When K3Sb (P63/mmc) (at 4 GPa) is calculated with vdW-DF2 (remark: doubtful), the hole eff. mass (directional harmonic avg.) is 1.145 m0.

We ran MACE-MPA-0 (machine-learned potential) on cubic Laves phase Pd2Ca (at 8 GPa) and found that its lowest zone-center optical phonon frequency (negative if imaginary) is 68.54 cm^-1.

We ran DFT-PBEsol on SiGeN2O (P21) (remark: doubtful) and found that its hole eff. mass (directional harmonic avg.) is 1.975 m0.

We ran PET-OMAD-S (machine-learned potential) on InSc5N6 (C2/m) (-0.8% biaxial strain in the (001) plane) and found that its average volume per atom is 11.2 Å³ per atom.

When GeSi5N8 (F-43m) is calculated with DFT-PBEsol, the a is 7.821 Å, the density ρ is 4.513 g/cm³ and the mean nearest-neighbour (NN) spacing is 1.835 Å.

We ran DFT-PBE on SnO2 (tin dioxide) (P4_2/nmc) and found that its electron effective mass m* is 0.14 m0. In the lab, SnO2 (rutile, P42/mnm) shows an electron mass of 0.24 m_e.

When Ta2HfCaO8 (P2) is calculated with optB88-vdW, the average volume per atom is 12.5 Å³ per atom.

When Ba2CaCl6 (I4/mmm) is calculated with PET-MAD-S 1.6 (machine-learned potential), the formation energy is -2.77 eV atom⁻¹.

When ZrCa4O6 (R-3c) is calculated with SevenNet-l3i5 (machine-learned potential), the lowest zone-center optical phonon frequency (negative if imaginary) is 84.41 cm^-1.

When a sheet of PtPdS4 (+1.5% biaxial strain in its plane) is calculated with rev-vdW-DF2, the electron effective mass m* is 0.42 m0.

When AlGaCu2O4 (P-3m1) is calculated with DFT-PBEsol, the K_0 is 174 GPa.

We ran DFT-PBEsol on Hg-1223 (Cu3Ca2Ba2HgO8) and found that its a is 3.841 Å, its cell parameter along the c axis is 15.96 Å, its density ρ is 6.164 g/cm³ and its mean nearest-neighbour (NN) spacing is 2.102 Å. Measurements on Cu3Ca2Ba2HgO8 (P4/mmm) find a = 3.85, c = 15.784 Å (oxygen content 8+δ).

We ran DFT-PBEsol on InSc2YN4 (P4/mmm) and found that its a is 4.628 Å, its cell parameter along the c axis is 4.637 Å, its density ρ is 5.846 g/cm³ and its mean nearest-neighbour (NN) spacing is 2.314 Å.

When AgCuI2 (P3m1) is calculated with DFT-HSE06, the calculated band-gap energy is 2.50 eV.

We ran revPBE on In2CuCo (P-6m2) (at 12 GPa) and found that its density of states N(E) averaged over approximately E_F ± 0.2 eV is 0.629 states/eV per atom, its spin polarisation near the Fermi level is -30.61 % and its highest spin magnetic moment among all atomic sites is 0.631 μ_B.

When Bi3InTe3 (R3m) (+2% biaxial strain in the (0001) plane) is calculated with GFN1-xTB (tight binding), the energy relative to the unstrained structure is 3.001 meV per atom and the mean in-plane normal stress in the tension-positive convention is 0.916 GPa.

When VTiHf2O8 (Cm) (+2% biaxial strain in the (100) plane) is calculated with SevenNet-0 (machine-learned potential), the energy relative to the unstrained structure is 7.160 meV per atom and the mean in-plane normal stress in the tension-positive convention is 4.240 GPa.

We ran DFT (LDA) on In2Al3PAs4 (Cm) (remark: doubtful: it includes the strain energy of another functional's geometry) and found that its formation energy is -0.37 eV atom⁻¹.

We ran DFT-PBE on CaFeGa (P-3m1) and found that its net magnetization is 0.00 μB per atom.

When SnTiBa2O6 (P4/mmm) (-2.25% biaxial strain in the (001) plane, other dimensions held) is calculated with rigid-ion Morse (force field), the energy relative to the unstrained structure is 16.74 meV per atom and the mean in-plane normal stress in the tension-positive convention is -9.470 GPa.

When SnZrS4 (P-3m1) (on the lattice of TiSnS4) is calculated with DFT (LDA), the calculated direct band gap is 1.127 eV.

We ran DFT-PBEsol on CoRh (P3m1) and found that its lowest zone-center optical phonon frequency (negative if imaginary) is 102.1 cm^-1.

When HfS3 (hafnium trisulfide) (P2_1/m) (-3% uniaxial strain along [001]) is calculated with CHGNet 0.3.0+D3(BJ) (machine-learned potential), the energy relative to the unstrained structure is 1.776 meV per atom and the σ_uniaxial (tensile > 0) is -0.889 GPa.

When AlTa3C2 MAX phase is calculated with DFT-PBEsol, the density of states N(E) averaged over approximately E_F ± 0.4 eV is 0.204 states/eV per atom.